Simulation summary

[DFT-LDA] CdHg2Te3 (C2), -1.5% uniaxial strain along [100] (remark: doubtful: it relaxed to a cell whose proportions differ from the given one's by over 8%): theoretical smallest direct gap = 0.663 eV
[PW91] ZnCd2S2Se (P3m1): theoretical smallest direct gap = 0.980 eV
[DFT (PBEsol)] Ga5AlSb6 (P31m) (remark: doubtful: the gap is so narrow that the bands may be crossed or inverted): theoretical smallest direct gap = 0.100 eV
[DFT (PBE)] Pb2HfTiO6 (P4mm), -0.75% biaxial strain in the (100) plane: theoretical smallest direct gap = 2.843 eV